{"formula": "anti-rutile Ti2N", "case": "-1.5% strain applied along the [001] axis", "xc": "WC", "density of electronic states g(E) within roughly 0.2 eV on either side of the Fermi level [states/eV per atom]": 0.482}
{"formula": "C54 TiGe2", "sg": "Fddd", "case": "-0.5% biaxial strain in the (010) plane", "xc": "mBEEF", "density of electronic states g(E) within roughly 0.2 eV on either side of the Fermi level [states/eV per atom]": 0.342}
{"formula": "tetragonal Sc5Pt4Sn", "sg": "P4/mmm, No. 123", "case": "ε = +2.4% along [100], all other strain components zero", "xc": "PBEsol", "density of electronic states g(E) within roughly 0.2 eV on either side of the Fermi level [states/eV per atom]": 0.653, "axial stress under uniaxial loading (tensile positive) [GPa]": 2.910}
{"formula": "CuO2F", "sg": "C2221", "xc": "PBEsol", "density of electronic states g(E) within roughly 0.2 eV on either side of the Fermi level [states/eV per atom]": 0.177}
{"formula": "In3TiSn2N2", "sg": "P3m1", "xc": "r²SCAN", "density of electronic states g(E) within roughly 0.2 eV on either side of the Fermi level [states/eV per atom]": 0.396}
{"formula": "monoclinic FeAuSb4", "sg": "P2/m, No. 10", "xc": "v2-sregTM", "density of electronic states g(E) within roughly 0.2 eV on either side of the Fermi level [states/eV per atom]": 0.457}
{"formula": "trigonal PtSnMoTe6", "sg": "P3m1, No. 156", "xc": "MS-PBEl", "density of electronic states g(E) within roughly 0.2 eV on either side of the Fermi level [states/eV per atom]": 0.550}
{"formula": "rhombohedral Zr2Ru3Ni", "sg": "R-3m, No. 166", "xc": "PBEsol", "density of electronic states g(E) within roughly 0.2 eV on either side of the Fermi level [states/eV per atom]": 1.099}
{"formula": "Hf2TlC MAX phase", "xc": "v2-sregTM", "density of electronic states g(E) within roughly 0.2 eV on either side of the Fermi level [states/eV per atom]": 0.243}
{"formula": "Zn4HgSeTe4", "sg": "I4mm", "xc": "r²SCAN", "density of electronic states g(E) within roughly 0.2 eV on either side of the Fermi level [states/eV per atom]": 0.235}
{"formula": "trigonal BaIrGeO6", "sg": "P312, No. 149", "xc": "PBEsol", "density of electronic states g(E) within roughly 0.2 eV on either side of the Fermi level [states/eV per atom]": 0.620, "spin polarization near the Fermi level [%]": 32.96, "largest atomic spin magnetic moment [μB]": 0.960}
{"formula": "tetragonal Ti3Fe2Pd", "sg": "P4/mmm, No. 123", "case": "(001) biaxial strain, ε = +2%", "xc": "r²SCAN", "density of electronic states g(E) within roughly 0.2 eV on either side of the Fermi level [states/eV per atom]": 0.681, "ΔE vs. the undeformed cell [meV atom⁻¹]": 8.267, "mean in-plane stress (negative in compression) [GPa]": 4.750}